First-principles data

We ran DFT-r2SCAN on Cd₂Zn₃S₂Se₃ (#44) and found that its mean atomic volume is 23.7 Å3/atom.
When Hf₂CuIr (#225) is calculated with PET-OMat-S (machine-learned potential), the mean atomic volume is 17.3 Å3/atom.
When Sc₆As₃TeSe₂ (#12) is calculated with HSE03, the mean atomic volume is 21.2 Å3/atom.
When In3Al3N2As4 (P3m1) is calculated with DFT-HSE06, the mean atomic volume is 20.9 Å3/atom.